DFT results

| crystal | space group | case | functional | remark | result |
|---|---|---|---|---|---|
| 4H-SiC | P63mc | Er on C's site, 4H polytype, quasi-cubic (k) C site, charge +3, Er relaxed off the site, like an interstitial beside a vacancy, no free-carrier scattering, 1e20 defects/cm³, averaged over directions | r²SCAN + T-matrix and Boltzmann transport | this method missed its lab check on dopants that give free carriers; the defect's scattering is probably a little low | lattice thermal conductivity κ_L at 300 K for a boundary mean free path of 20 nm 19.4 W/(m·K); lattice thermal conductivity κ_L at 300 K for a boundary mean free path of 100 nm 33.2 W/(m·K); lattice thermal conductivity κ_L at 300 K for a boundary mean free path of 1000 nm 46.0 W/(m·K) |
| wurtzite beryllia | - | Zn-for-Be substitution (Zn_Be), charge q = 0, n_def = 1×10²⁰ cm⁻³ | PBEsol (partly with r²SCAN force constants) + T-matrix and Boltzmann transport | the same calculation in r2SCAN missed its lab check | lattice thermal conductivity perpendicular to the c axis at 300 K 175 W/(m·K); κ_L ∥ c at 300 K 187 W/(m·K) |
| sapphire (aluminium oxide) | - | Sn-for-Al substitution (Sn_Al), charge state -1, free-carrier scattering neglected, defect concentration 1 × 10²⁰ cm⁻³, directionally averaged | r²SCAN + T-matrix and Boltzmann transport | this method missed its lab check on dopants that give free carriers; may not be converged in the phonon mesh | κ_L (300 K, defect mass perturbation only) 30.2 W/(m·K) |
| magnesia | Fm3̄m | Sb-for-Mg substitution (Sb_Mg), 1×10²⁰ cm⁻³ of defects in the +3 charge state, neglecting phonon-carrier scattering | HSE06 (partly with r²SCAN force constants) + T-matrix and Boltzmann transport | the same calculation in r2SCAN missed its lab check on dopants that give free carriers; the defect's scattering is probably a little low | lattice thermal conductivity κ_L at 300 K for a boundary mean free path of 20 nm 15.1 W/(m·K); lattice thermal conductivity κ_L at 300 K for a boundary mean free path of 100 nm 22.3 W/(m·K); lattice thermal conductivity κ_L at 300 K for a boundary mean free path of 1000 nm 29.2 W/(m·K) |